DFT results

r2SCAN+D4 run on monoclinic Ge2P2Se6 (No. 14), (010) facet finished: γ_surf = 0.24 J/m²
r²SCAN run on rhombohedral KScC2O6 (No. 167), (01-18) facet finished: γ_surf = 0.48 J/m²
r2SCAN+rVV10 run on triclinic Ga6Cu6Te5Se7 (No. 1), (111) facet finished: γ_surf = 0.57 J/m²
r²SCAN run on monoclinic Sn15RhMg7TlO40 (No. 6), (120) facet finished: γ_surf = 0.89 J/m²
r²SCAN run on hexagonal Sc6Au7LuO14 (No. 176), (10-10) facet finished: γ_surf = 1.02 J/m²
r²SCAN run on cubic K3Ge13Si4 (No. 227), (110) facet finished: γ_surf = 0.50 J/m²
r²SCAN run on orthorhombic GaCoLu (No. 62), (102) facet finished: γ_surf = 1.61 J/m²
r²SCAN run on orthorhombic ordered In0.5Ga0.5As (No. 26), (110) facet finished: γ_surf = 0.52 J/m²
r²SCAN run on trigonal CuYSe2 (No. 156), (0001) facet (remark: may be polar) finished: γ_surf = 0.53 J/m²
r2SCAN+rVV10 run on Ba3Pt2 (R-3), (11-20) surface finished: γ_surf = 0.58 J/m²
r²SCAN run on TlAlAs2 (I-42d), (102) surface finished: γ_surf = 0.59 J/m²
r²SCAN run on hexagonal MnCa6N5 (No. 193), (20-23) facet (remark: may be polar) finished: γ_surf = 0.99 J/m²
r²SCAN run on NbW3Mo2 (Imma), (100) surface finished: γ_surf = 3.20 J/m²
r²SCAN run on orthorhombic GaBiO3 (No. 36), (110) facet finished: γ_surf = 0.55 J/m²
r²SCAN run on rhombohedral W3C2O2 (No. 166), (01-15) facet finished: γ_surf = 3.23 J/m²
r²SCAN run on tetragonal ReW4B2P (No. 140), (213) facet finished: γ_surf = 2.16 J/m²
r²SCAN run on orthorhombic WV2C3 (No. 71), (130) facet finished: γ_surf = 1.31 J/m²
r²SCAN run on PdCu3N (Pm-3m), (110) surface finished: γ_surf = 1.68 J/m²
r²SCAN run on MnFe4Ga (P-1), (01-2) surface finished: γ_surf = 2.15 J/m²
r2SCAN+rVV10 run on cubic PdRb8I6 (No. 221), (211) facet finished: γ_surf = 0.21 J/m²
r2SCAN+rVV10 run on orthorhombic Zn5Ba4As4O3 (No. 20), (010) facet (remark: may be polar) finished: γ_surf = 0.87 J/m²
r2SCAN+rVV10 run on KNa2BiTe3 (P213), (100) surface finished: γ_surf = 0.30 J/m²
r²SCAN run on monoclinic Mo9Hf7Si8 (No. 6), (111) facet finished: γ_surf = 2.48 J/m²
r2SCAN+rVV10 run on rhombohedral ZrCsTe2 (No. 166), (10-14) facet finished: γ_surf = 0.37 J/m²